Calculated properties

DFT-r2SCAN predicts that C on a lattice site of the Σ5 (210) symmetric tilt boundary with [001] tilt axis in diamond-cubic Si (substituting for Si 3.6 Å from the boundary plane, charge 0, one solute atom per 0.99 nm²) (remark: not checked against measurements) has a segregation energy from a substitutional site in bulk Si (negative if bound) of 0.11 eV.